Calculated properties

1. interfacial oxygen interstitial in coincidence-matched NiAl(110)/Ru(0001), areal solute density 1/0.93 nm⁻², commensurate 8:15 surface cells, θ = 30°, ε(Ru) = -0.2%, -2.2%: r²SCAN (remark: not checked against measurements; an idealized interface, with no sites tried inside the Ru; the conductor would break within itself first) interstitial-solute segregation energy to the NiAl fracture surface from bulk NiAl (negative for favorable segregation) -2.66 eV